When F on O's site next to Ga on Al's site in alpha-Al2O3 in R-3c (charge -1, atom: Al with 5 O at 1.81 to 1.99 Å and 1 F at 1.90 Å, 1.9 Å from the defect) is calculated with r²SCAN, the QTAIM atomic charge of Al in the ground state is 2.52 e and the defect-induced change in the Bader charge on aluminum is 0.00 e.

When a surface Al atom (bonded to 3 N, and to Cl of the adsorbate; 0.1 Å above the adsorbate-free surface's top heavy atom) beside reacted SiMe3Cl (split into C3H9Si (on Al and N) and Cl (on Al)) on clean AlN(10-10) (coverage 1.08 per nm²) is calculated with r2SCAN on r2SCAN+rVV10 geometries (remark: other products may be lower), the atoms-in-molecules (AIM) charge on Al in the ground state is 2.40 e and the final-state partial charge on Al from Bader analysis, including the charge of the core hole is 2.65 e.